Calculated properties

formula  space group  functional  result
Tl2CuAlF6  Fm-3m, #225  r²SCAN  net spin moment 0.00 μB/atom
Ac2RuIn  Pmmn, #59  r2SCAN+rVV10  E_f -0.32 eV per atom
Rh/Ru/Ir(111) slab at T = 50 °C with an applied strain of −1%  -  VASP (RPBE)  ε_d -1.92 eV; lowest energy of exchange with the subsurface layer 0.41 eV; E_ads,CO -1.38 eV; frequency of the M–CO stretching mode for atop-bound CO 459 cm-1
BaSr2SiO5  I4/mcm, #140  r²SCAN  mean atomic volume 14.9 Å³/atom
BaIn3I5  Cmcm, #63  r2SCAN+rVV10  net spin moment 0.00 μB/atom
CdBr  I4/mmm, #139  r2SCAN+rVV10  net spin moment 0.00 μB/atom
AlMoReO8  P-1, #2  NEVPT2  position of the Cr³⁺ ⁴T_2 absorption band 1.88 eV; position of the Cr³⁺ ⁴T_1(⁴F) absorption band 2.94 eV
H2N–Si–NH–Si(O)(O)–H dimers at −1% strain  -  Quantum ESPRESSO (PBE, equivalent core)  shift of the oxygen 1s core level -0.23 eV; ΔBE(Si 2p, right atom) 3.39 eV